bixbyite In<sub>2</sub>O<sub>3</sub>, nearest-neighbor Al<sub>In</sub>–Ga<sub>In</sub> pair, charge +1, spin 1/2, on the In site with 6 O at a mean 2.18 Å and the In site with 6 O at a mean 2.19 Å, about C1 symmetry, nucleus: In with 6 O at 2.09 to 2.36 Å, 4.77 Å from the atom with the most spin by PBEsol on HSE06 geometries (remark: the isotropic part lacks core polarization) → isotropic ¹¹⁵In hyperfine coupling a -55.2 MHz, axial ¹¹⁵In hyperfine coupling b (A∥ = a + 2b) 2.41 MHz